Task: estimate the r2SCAN result for SrAs₂O₆ (P3̄1m).
Answer: volume per atom 12.5 Å3/atom

Q: What does r2SCAN give for Y₄NiS₃ (P2/c)?
A: The volume per atom is 21.6 Å3/atom.

Q: What does r2SCAN give for Hf₂TaMn₃ (P3̄m1)?
A: The volume per atom is 15.1 Å3/atom.

Task: estimate the HSE06+D3 result for MgSn₂O₃ (Cmcm).
Answer: volume per atom 15.3 Å3/atom

Task: estimate the r2SCAN result for ABW-type RbAlSiO₄.
Answer: volume per atom 15.3 Å3/atom

Q: What does r2SCAN give for TiMnZnGa (Pmmm)?
A: The volume per atom is 14.8 Å3/atom.

Q: What does HSE06+D3 give for AgCuInGaTe₄ (I4̄)?
A: The volume per atom is 29.1 Å3/atom.

Task: estimate the r2SCAN result for β-diniobium nitride.
Answer: volume per atom 13.5 Å3/atom